1. siloxane-terminated bare α-quartz SiO₂(0001), one impact of a neutral 50 eV Ar atom, impacting along the normal, in-plane distances 1.66 Å from the uppermost O and 1.59 Å from an O 0.2 Å below the top, at 0 K: r²SCAN molecular dynamics (remark: the total energy wasn't well conserved; one trajectory, not a mean) total kinetic energy of the atoms remaining at the end of the 555 fs trajectory 5.43 eV, net potential energy gained by the end of the 555 fs simulation 6.98 eV, energy lost to the surrounding solid (modeled as damping) by the end of the simulation at 555 fs 38.68 eV